formula	symmetry	case	method	remark	result	measured
fluorite CeO2	-	F_i, μ_i = μ_i(pure element) for every species	HSE	a lower state may be missing; not checked against measurements	formation energy with Fermi level in mid gap -0.88 eV; most stable charge with Fermi level in mid gap -1 e; formation energy with Fermi level at valence band top (charge -1) 0.94 eV	-
reaction Ni(EtCp)2* + O* → Ni(cyclo[C(CHCH3)CHCHCHCH])(EtCp)* + OH* on Ni(111)	-	-	RPBE//rev-vdW-DF2	this method puts whole depositions too far uphill	reaction energy (each species adsorbed separately) 0.10 eV	-
reaction dmbd* → CH3C(CH2)C(CH2)CH2* + H* on Al-terminated RuAl(100)	-	dmbd: 2,3-dimethylbutadiene	optB88-vdW//rev-vdW-DF2	the same calculation in rev-vdW-DF2 missed its lab check	activation barrier from the adsorbed reactant 1.42 eV; energy of the transition state relative to the gas-phase reactant -0.67 eV	-
gas-phase ion-pair formation e⁻ + Nb(NtBu)(NEt2) → Nb(NtBu)⁻ + NEt2⁺ (rearranged) + e⁻	-	-	B2GP-PLYP-D3(BJ)//ωB97X-D3(BJ)	not checked against measurements; a ground state's spin is unsure; spin-contaminated	thermochemical threshold energy at 0 K 7.76 eV	-
D022 Al3Nb(112) / 2.4 O atoms per nm² / D022 Al3Nb(112) junction	-	stack given from the bottom upwards, close-packed rows parallel, two leads in alignment	r²SCAN	an idealized interface	mean Bader charge of the interlayer's O atoms -1.80 e; shortest O-Al distance 1.81 Å; shortest O-Nb distance 2.11 Å	-
bare Ru(0001)	-	(1-ethyl-1,4-cyclohexadiene)(ethylbenzene)ruthenium adsorbed on a full inhibitor layer of pyridine (bound by pyridine → pyridine*; 2.5 per nm²), less one molecule per cell,, 1.57 nm² cell	optB88-vdW//r2SCAN+rVV10	not checked against measurements	molecular adsorption energy (negative if bound) -1.37 eV	-
β-phase Si3N4 (0001) surface with areal densities of 6.0 NH2/nm² and 6.0 NH/nm²	-	band of the scissor of NH2 bonded to Hf and Si (the lower in wavenumber of 2 such; 2 modes per cell) at the reacting site after the step N-H* + Hf(OMe)4 → N-Hf(OMe)3* + MeOH, 1.5 nm² surface cell	rev-vdW-DF2	not checked against measurements; the product may have lower forms	infrared intensity (per cell, field normal to the surface) 30 km/mol	-
clean (110)-oriented GaAs surface	-	Ga atom (in C2H6Ga; bonded to 2 C, and to As of the surface) of reacted GaMe3 (split into C2H6Ga (on As) and CH3 (on Ga)), surface coverage 0.74 nm⁻²	PBEsol ΔSCF on r2SCAN+rVV10 geometries	its lab check passed, but had no case like this; other products may be lower	core-level Ga 2p3/2 binding-energy shift (relative to the substrate's own line) 0.52 eV	-
MgNi2Sn	Fm-3m, cubic	-	GGA-PBEsol	-	lattice constant a 6.092 Å	a = 6.097 Å (D0_3)
Si	-	As_i, charge 0, spin 1/2, about Cs symmetry, nucleus: Si with 1 As at 2.27 Å and 3 Si at 2.28 to 2.37 Å, 2.27 Å from the atom with the most spin	HSE	-	net spin on the atom (in its Voronoi cell) 0.063 electrons; net p spin on the atom (in its PAW sphere) 0.025 electrons; net d spin on the atom (in its PAW sphere) 0.002 electrons	-
the reaction SiH2CH3* → SiHCH3* + H* on Si-terminated C54-TiSi2(111)	-	-	rev-vdW-DF2	not checked against measurements	reaction energy (each species adsorbed separately) -0.16 eV	-
amorphous WO3 with 4.1 × 10¹⁴ OH/cm² (model of W native oxide)	-	reaction O-H* + HfCpCl3 → O-HfCl3* + CpH (HfCpCl3 = trichloro(cyclopentadienyl)hafnium), 10 Pa gas pressure, 1.46 nm² cell	transition-state theory on HSE06-D3(BJ)//r2SCAN+rVV10	r2SCAN+rVV10 missed its lab check on sticking probabilities; one patch of a glass that a learned potential made; with estimated vibrations	log10 of the rate constant of the reaction from the adsorbed state in s⁻¹ (250 °C) 3.4	-
the reaction Al(CH3)3I* + MoO2I* → Al(CH3)2I* + MoO2(CH3)I* on Mo(110)	-	-	RPBE//rev-vdW-DF2	an adsorbate has partly split; a pose with a barely broken bond is lower; a bond is so stretched that an adsorbate may be little more than its pieces; close to its periodic image, so may depend on the cell's size; the path may rise further; the barrier may be far too high, as the path may not begin at the reactant's lowest pose; only an estimate, as no saddle converged; a reactant or product has no intact minimum	activation barrier from the separately adsorbed reactants 0.45 eV	-
the gas-phase reaction InMe2(dmp) + NH3 → InMe2(NH2) + NMe2Pr	-	dmp: 3-dimethylaminopropyl	transition-state theory on r2SCAN-D4//PBE0-D3(BJ)	not checked against measurements; the barrier from the reactants' complex may be much higher	log10 of the rate per molecule in s⁻¹ under 100 Pa of the co-reactant (200 °C) -8.3; log10 of the rate per molecule in s⁻¹ under 100 Pa of the co-reactant (300 °C) -6.4; log10 of the rate per molecule in s⁻¹ under 100 Pa of the co-reactant (400 °C) -5.1	-
rocksalt-structured GaN with 4.17% of its cation sites taken by Li and 8.33% by Zr	-	stress-free, Ga42Zr4Li2N48 SQS supercell, one configuration	r2SCAN+rVV10	not checked against measurements	lattice constant a 4.259 Å	-
HCN on Al/Rh-terminated RhAl(110)	-	-	RPBE//rev-vdW-DF2	the same calculation in rev-vdW-DF2 missed its lab check	adsorption energy (negative if bound) -0.55 eV; formation energy (against CH4(g), NH3(g) and H2(g)) 2.65 eV	-